pristine Ir(111), ordered monolayer of the alcohol C10H5F17O (R-OH → RO* + ½ H2, R = 1H,1H,2H,2H-perfluorodecyl), 3.14 molecules per nm², 2 per cell by r2SCAN+rVV10 on rev-vdW-DF2 geometries (remark: not checked against measurements) -> work function of the uncoated surface 5.65 eV